[r²SCAN] Zr2SiO6 [C2/c, No. 15]: E_form = -3.5 eV per atom
[r²SCAN] FeNi6Ge [Fm-3m]: E_form = -0.2 eV per atom
[r²SCAN+rVV10] AgI [P63mc, No. 186]: E_form = -0.3 eV per atom; vs expt.: AgI (phase not stated): formation enthalpy = -61.84 kJ/mol, or -0.3205 eV/atom (298 K)
[r²SCAN+rVV10] Na2LiSb [P4/nmm, No. 129]: E_form = -0.6 eV per atom
[r²SCAN+rVV10] LiSrAs [P-6m2, No. 187]: E_form = -1.1 eV per atom
[r²SCAN+rVV10] ordered Sr0.5Ca0.5S [P4/nmm, No. 129]: E_form = -2.5 eV per atom
[r²SCAN+rVV10] Bi2O2S [Amm2, No. 38]: E_form = -1.1 eV per atom
[r²SCAN] NaLu3CO3 [Pm-3m, No. 221]: E_form = -2.5 eV per atom
[r²SCAN] Ba5(O2)4(OH)2 [P1, No. 1]: E_form = -2.0 eV per atom
[r²SCAN] BaCu4S3 [Cmcm, No. 63]: E_form = -0.8 eV per atom
[GGA-PBE] Gd2ReB6 [Pmma, No. 51]: E_form = -0.5 eV per atom
[r²SCAN+D3] OsOBr [Pmmn, No. 59]: E_form = -0.2 eV per atom
[r²SCAN] Sc5As3P [P63/mcm, No. 193]: E_form = -1.3 eV per atom
[r²SCAN+rVV10] SO3 [P21/c, No. 14]: E_form = -1.2 eV per atom; vs expt.: formation enthalpy = -454.51 kJ/mol (beta)
[r²SCAN] fluorite-type PtSn2 [Fm-3m]: E_form = -0.4 eV per atom
[r²SCAN+rVV10] KCa(OH)3 [R3c, No. 161]: E_form = -1.8 eV per atom
[r²SCAN+U+rVV10] CoCO3 [R-3c]: E_form = -1.5 eV per atom; vs expt.: formation enthalpy = -713 kJ/mol (298 K)
[GGA-PBE] CaMgCu [Pnma]: E_form = -0.1 eV per atom
[r²SCAN] NiMnO(AsO4) [C2/c, No. 15]: E_form = -1.5 eV per atom
[HSE] Ra2LaPaO6 [Fm-3m, No. 225]: E_form = -3.3 eV per atom
[GGA-PBE] Cs3NdTe3 [C2/m, No. 12], spin-unpolarized: E_form = -1.2 eV per atom
[r²SCAN+rVV10] Ir3SeBr7 [P3m1, No. 156]: E_form = -0.4 eV per atom
[GGA-PBE] Ni7Ga9 [R3]: E_form = -0.3 eV per atom
[r²SCAN] YbCu3Mn4O12 [Im-3, No. 204]: E_form = -1.9 eV per atom
[r²SCAN] RbIO3 [R3m, No. 160]: E_form = -1.0 eV per atom
[r²SCAN+U] Sr2BiFeO6 [R3]: E_form = -2.0 eV per atom
[GGA-PBE] ScAg4 [I4/m, No. 87]: E_form = -0.2 eV per atom
[r²SCAN+D4] GaF3 [R-3, No. 148]: E_form = -2.8 eV per atom; vs expt.: GaF3 (hexagonal, R-3c): formation enthalpy = -1163 kJ/mol, or -3.0134 eV/atom
[r²SCAN+U] MnCrO2(OH)2 [P21/c, No. 14]: E_form = -1.8 eV per atom
[GGA-PBE] CsAl(OH)4 [P4/n, No. 85]: E_form = -1.6 eV per atom
[GGA-PBE] Cs2LuInBr6 [P21/c, No. 14]: E_form = -1.6 eV per atom
[r²SCAN] FeCo3 [Fm-3m]: E_form = -0.1 eV per atom